Formula  System  Theory  Remark  Undoped-host energy of the conduction valley 0.25 of the way from K toward H, measured from the CBM [eV]  Change on doping in the energy of the conduction valley at 0.25 of the way from K to H relative to the band edge [eV]  Depth of the valence valley at K below the valence band edge in the undoped host [eV]  Doped-minus-undoped depth of the valence valley at K below the valence band edge [eV]
2H-WSe2 (P63/mmc) with Os on 4.17% of the W sites (6.7×10²⁰ cm⁻³)  bulk layered crystal, periodic array of neutral dopants, at the undoped r2SCAN+rVV10 lattice, site symmetry mm2, no spin-orbit coupling  TASK on r2SCAN+rVV10 geometries  not checked against measurements  0.096  0.006  0.222  -0.032
2H-WSe2 (P63/mmc) substitutionally doped with silicon to 6.7×10²⁰ cm⁻³ (2.08% of the selenium sites)  layered bulk, periodic dopants (q = 0), undoped r2SCAN+rVV10 cell, w/o SOC  TASK on r2SCAN+rVV10 geometries  not checked against measurements  0.096  -0.018  0.222  -0.131